Calculated properties

With HSE06, we obtain for N substituting for O near the a-SiO2/a-InGaZnO4 interface (mixed Si/Zn coordination (2 Si, 1 Zn), 1.3 Å inside a-SiO2 from interface 1) (remark: one site in one model; this method missed its lab check) an effective Hubbard correlation energy U of the defect at charge 0 of 0.94 eV.